First-principles data

MACE-MPA-0+D3(BJ) (machine-learned potential) run on ferroelectric LiNbO3 (space group R3c, rhombohedral) finished: compression modulus = 103 GPa [experiment: bulk modulus 114.9 GPa (trigonal, single crystal, 293 K, Hill average of single-crystal constants, adiabatic, resonance)]
PET-MAD-S 1.6 (machine-learned potential) run on InGaNAs (space group P3m1, trigonal) finished: compression modulus = 78 GPa